Pr2Zr2O5Se2 (I4/mmm) by r2SCAN shifted to the HSE06 gap -> refractive index at 589 nm (E ⊥ c) 2.40, index of refraction for c-polarized light (589 nm) 2.37
NpCoBeP2 (#119) by r2SCAN -> theoretical VBM–CBM gap 0.00 eV
C9H15ClN2O3 (#4) by r2SCAN+rVV10 -> C44 5.2 GPa, C55 2.7 GPa, C66 9.2 GPa, C15 0.4 GPa, C25 -0.5 GPa, C35 2.1 GPa
Pt5AgP (#123) by r2SCAN -> DOS(E_F) (with SOC) 0.75 per eV per atom